{"compound": "amorphous Si3N4 with surface densities of 4.3 NH2 and 4.3 NH per nm²", "system": "H2 adsorbed on a full inhibitor layer of HCOOH (bound by HCOOH + NH2* → CHO2* + NH3; 4.3 per nm²), 1.16 nm² surface unit cell, gas-phase pressure of 10 Pa", "method": "transition-state theory on HSE06-D3(BJ)//r2SCAN+rVV10", "remark": "r2SCAN+rVV10 missed its lab check on layers' densities and losses; one patch of a glass that a learned potential made; the slab has a lower form", "log10 θeq of the intact molecule at 250 °C, neglecting reactions": -7.6}
{"compound": "OH-terminated amorphous Al2O3 (7.2 OH nm⁻²)", "system": "MoF6 adsorbed on a full inhibitor layer of ethanol (bound by EtOH + OH* → C2H5O* + H2O; 5.4 per nm²), less one molecule per cell,, 1.11 nm² surface unit cell, gas-phase pressure of 10 Pa", "method": "transition-state theory on HSE06-D3(BJ)//r2SCAN+rVV10", "remark": "not checked against measurements; one patch of a glass that a learned potential made; the slab has a lower form; with estimated vibrations", "log10 θeq of the intact molecule at 400 °C, neglecting reactions": -10.3}
{"compound": "bare W(110)", "system": "trimethylaluminium adsorbed on a full inhibitor layer of (dimethylamino)trimethylsilane (bound by SiMe3(NMe2) → SiC5H14N* + ½ H2; 2.0 per nm²), less one molecule per cell,, 1.48 nm² cell, gas at 10 Pa", "method": "transition-state theory on rev-vdW-DF2//r2SCAN+rVV10", "remark": "not checked against measurements; with estimated vibrations", "log10 θeq of the intact molecule at 250 °C, neglecting reactions": 0.0}
{"compound": "bare (111) face of copper", "system": "tricarbonyl(2,3-dimethylbutadiene)ruthenium adsorbed on a full inhibitor layer of aniline (bound by aniline → C6H6N* + ½ H2; 5.4 per nm²), less one molecule per cell,, 1.48 nm² surface unit cell, gas-phase pressure of 10 Pa", "method": "transition-state theory on optB88-vdW//r2SCAN+rVV10", "remark": "not checked against measurements; with estimated vibrations", "log10 θeq of the intact molecule at 250 °C, neglecting reactions": -8.9}
{"compound": "bare (0001) face of ruthenium", "system": "bis(cyclopentadienyl)ruthenium adsorbed on a full inhibitor layer of aniline (bound by aniline → C6H6N* + ½ H2; 1.9 per nm²), 1.57 nm² surface unit cell, gas-phase pressure of 10 Pa", "method": "transition-state theory on r2SCAN+rVV10", "remark": "not checked against measurements; with estimated vibrations", "log10 θeq of the intact molecule at 250 °C, neglecting reactions": -4.2}
{"compound": "hydroxylated m-ZrO2(-111) slab carrying 4.5 bridging OH per nm²", "system": "tetrakis(dimethylamido)molybdenum adsorbed, 1.33 nm² surface unit cell, gas-phase pressure of 10 Pa", "method": "transition-state theory on r2SCAN+rVV10", "remark": "not checked against measurements; includes a rearrangement of the surface", "log10 θeq of the intact molecule at 250 °C, neglecting reactions": -2.8}
{"compound": "clean (100) surface of TiN", "system": "bis(ethylbenzene)molybdenum adsorbed on a full inhibitor layer of butanal (bound by butanal → C4H7O* + ½ H2; 5.6 per nm²), 1.78 nm² surface unit cell, gas-phase pressure of 10 Pa", "method": "transition-state theory on r2SCAN+rVV10", "remark": "not checked against measurements; its electronic state is in doubt; with estimated vibrations", "log10 θeq of the intact molecule at 250 °C, neglecting reactions": -8.8}
{"compound": "amorphous SiO2 with 4.1 OH per nm²", "system": "MoO2Cl2 adsorbed on a full inhibitor layer of pivalic acid (bound by tBuCOOH + OH* → C5H9O2* + H2O; 2.8 per nm²), less one molecule per cell,, 1.45 nm² cell, gas at 10 Pa", "method": "transition-state theory on optB88-vdW//r2SCAN+rVV10", "remark": "not checked against measurements; one patch of a glass that a learned potential made; the slab has a lower form; with estimated vibrations", "log10 θeq of the intact molecule at 400 °C, neglecting reactions": -8.6}